Relaxed structures from a DFT study of Zr on Ga's site in GaP (F-43m)

They can include metastable forms, forms that only their symmetry keeps from distorting, and reference structures, such as a clean host or a free molecule. Many lattices were held, and may come from another functional. Learned potentials proposed many of the starting structures, and made any amorphous part.

A supercell with the defect (107 Ga, 108 P and 1 Zr atoms, charge +1), relaxed in r2SCAN:
216
Lattice="0 0 16.3558 0 16.3559 0 -16.3559 0 0" pbc="T T T"
Ga -10.892 0 0
Ga -5.464 0 0
Ga -8.178 2.729 0
Ga -2.77 2.77 0.022
Ga -5.464 5.464 0.004
Ga 0 5.464 0
Ga -13.627 8.178 0
Ga -8.177 8.177 0
Ga -2.729 8.178 0
Ga -10.89 10.89 0.004
Ga 0 10.892 0
Ga -13.584 13.584 0.021
Ga -8.178 13.627 0
Zr -16.348 16.349 0.008
P -9.538 1.364 1.364
P -4.102 1.367 1.366
P -14.908 1.452 1.448
P -12.247 4.109 1.369
P -6.819 4.092 1.364
P -1.367 4.103 1.365
P -14.992 6.818 1.364
P -9.536 6.82 1.366
P -4.092 6.819 1.363
P -12.264 9.537 1.364
P -6.82 9.536 1.366
P -1.364 9.538 1.364
P -4.109 12.247 1.369
P -14.99 12.254 1.366
P -9.538 12.264 1.364
P -1.451 14.909 1.447
P -12.255 14.99 1.366
P -6.818 14.992 1.364
Ga -8.178 0 2.729
Ga -10.895 2.727 2.727
Ga -5.463 2.734 2.734
Ga -13.628 5.461 2.728
Ga -8.178 5.454 2.729
Ga -2.734 5.463 2.733
Ga -10.901 8.177 2.729
Ga -5.454 8.178 2.729
Ga 0 8.178 2.729
Ga -13.622 10.894 2.733
Ga -8.177 10.901 2.729
Ga -2.727 10.896 2.727
Ga -10.894 13.622 2.734
Ga -5.461 13.628 2.727
Ga -2.773 0.024 2.772
Ga -0.024 2.774 2.772
Ga -16.335 13.584 2.772
Ga -13.584 16.335 2.772
P -12.247 1.368 4.109
P -6.818 1.364 4.092
P -1.366 1.366 4.102
P -14.987 4.109 4.109
P -9.54 4.091 4.091
P -4.091 4.091 4.091
P -12.265 6.816 4.091
P -6.816 6.816 4.091
P -1.364 6.818 4.092
P -14.992 9.538 4.092
P -9.54 9.54 4.091
P -4.091 9.54 4.091
P -1.368 12.247 4.109
P -12.265 12.265 4.091
P -6.816 12.265 4.091
P -14.99 14.99 4.101
P -9.538 14.992 4.092
P -4.109 14.987 4.109
Ga -5.465 0.004 5.465
Ga 0 0 5.464
Ga -13.628 2.727 5.461
Ga -8.179 2.729 5.455
Ga -2.734 2.734 5.462
Ga -10.902 5.453 5.453
Ga -5.455 5.454 5.455
Ga -0.004 5.465 5.465
Ga -13.627 8.177 5.454
Ga -8.178 8.178 5.454
Ga -2.729 8.179 5.454
Ga -16.352 10.89 5.465
Ga -10.901 10.901 5.454
Ga -5.453 10.902 5.453
Ga -13.622 13.622 5.462
Ga -8.177 13.627 5.454
Ga -2.727 13.628 5.46
Ga -10.89 16.351 5.465
P -14.992 1.364 6.818
P -9.536 1.365 6.82
P -4.093 1.364 6.818
P -12.265 4.091 6.816
P -6.816 4.091 6.816
P -1.364 4.092 6.818
P -14.99 6.82 6.82
P -9.541 6.815 6.815
P -4.091 6.816 6.815
P -12.265 9.54 6.815
P -6.816 9.541 6.815
P -1.365 9.536 6.82
P -14.992 12.264 6.818
P -9.54 12.265 6.815
P -4.091 12.265 6.816
P -12.264 14.992 6.819
P -6.82 14.99 6.82
P -1.364 14.992 6.818
Ga -13.627 0 8.178
Ga -8.178 0 8.178
Ga -2.729 0 8.178
Ga -10.901 2.729 8.177
Ga -5.455 2.729 8.179
Ga 0 2.729 8.178
Ga -13.627 5.455 8.177
Ga -8.178 5.454 8.178
Ga -2.729 5.455 8.179
Ga -10.902 8.178 8.178
Ga -5.454 8.178 8.178
Ga 0 8.177 8.178
Ga -13.627 10.901 8.178
Ga -8.178 10.902 8.178
Ga -2.729 10.901 8.177
Ga -10.901 13.627 8.178
Ga -5.454 13.627 8.177
Ga 0 13.627 8.178
P -12.264 1.364 9.537
P -6.819 1.365 9.537
P -1.364 1.364 9.538
P -14.992 4.092 9.537
P -9.54 4.091 9.54
P -4.091 4.091 9.54
P -12.265 6.816 9.54
P -6.816 6.816 9.54
P -1.366 6.819 9.537
P -14.99 9.536 9.536
P -9.541 9.541 9.54
P -4.091 9.54 9.54
P -12.265 12.265 9.54
P -6.816 12.265 9.54
P -1.364 12.264 9.537
P -14.992 14.992 9.538
P -9.536 14.99 9.536
P -4.092 14.992 9.537
Ga -10.891 0.004 10.891
Ga 0 0 10.892
Ga -13.622 2.734 10.893
Ga -8.177 2.729 10.901
Ga -2.728 2.728 10.896
Ga -16.352 5.465 10.891
Ga -10.901 5.455 10.901
Ga -5.454 5.454 10.902
Ga -13.627 8.179 10.901
Ga -8.178 8.178 10.902
Ga -2.729 8.177 10.901
Ga -10.902 10.903 10.902
Ga -5.455 10.901 10.901
Ga -0.004 10.891 10.891
Ga -13.629 13.628 10.895
Ga -8.178 13.627 10.901
Ga -2.734 13.622 10.893
Ga -5.464 16.352 10.891
P -4.107 1.369 12.248
P -1.369 4.108 12.248
P -14.987 12.247 12.247
P -12.247 14.987 12.247
P -14.991 1.367 12.253
P -9.537 1.364 12.263
P -12.265 4.091 12.265
P -6.816 4.091 12.264
P -14.992 6.819 12.263
P -9.54 6.816 12.265
P -4.091 6.816 12.264
P -12.265 9.54 12.265
P -6.816 9.54 12.265
P -1.364 9.538 12.263
P -9.54 12.265 12.265
P -4.091 12.265 12.265
P -6.819 14.992 12.264
P -1.367 14.991 12.254
Ga -13.584 0.024 13.583
Ga -8.178 0 13.627
Ga -10.893 2.734 13.622
Ga -5.46 2.728 13.628
Ga -16.335 2.77 13.586
Ga -13.622 5.463 13.622
Ga -8.177 5.455 13.627
Ga -2.728 5.46 13.628
Ga -10.901 8.179 13.627
Ga -5.455 8.177 13.627
Ga 0 8.178 13.627
Ga -13.629 10.896 13.628
Ga -8.179 10.901 13.627
Ga -2.734 10.894 13.622
Ga -10.896 13.629 13.628
Ga -5.463 13.623 13.622
Ga -0.024 13.584 13.583
Ga -2.77 16.335 13.586
P -1.439 1.44 14.917
P -14.909 14.909 14.905
P -12.254 1.366 14.99
P -6.818 1.364 14.992
P -14.991 4.103 14.989
P -9.538 4.092 14.992
P -4.107 4.108 14.987
P -12.264 6.818 14.992
P -6.819 6.819 14.99
P -1.364 6.818 14.992
P -14.992 9.538 14.992
P -9.536 9.536 14.99
P -4.092 9.538 14.992
P -12.247 12.247 14.987
P -6.818 12.264 14.992
P -1.366 12.254 14.99
P -9.538 14.992 14.992
P -4.102 14.991 14.989
Ga -13.584 2.774 16.332
Ga -2.773 13.584 16.332
Ga -10.89 5.465 16.352
Ga -5.465 10.891 16.352
